| Crystal | Symmetry | Case | Method | Adsorption energy of whole H2O by a learned potential, which relaxed the structures [eV] |
|---|---|---|---|---|
| CsCl-type zirconium cobalt(110) | - | - | PET-MAD | -1.06 |
| Ti3GaN | Pm-3m | (100) surface | PET-MAD | -0.97 |
| orthorhombic VWAsP(101) | No. 31 | - | PET-MAD | -0.86 |
| sylvanite (AgAuTe4) | - | (010) slab | PET-MAD | -0.29 |
| rhombohedral Ti2In2N(0001) | No. 166 | - | PET-MAD | -0.29 |
| BaPd5Sn3 | Cmcm | (010) surface | PET-MAD | -0.66 |
| monoclinic Fe3PdAs8(110) | No. 10 | - | PET-MAD | -0.45 |
| rhombohedral Mo3Se4(10-11) | No. 148 | - | PET-MAD | -0.84 |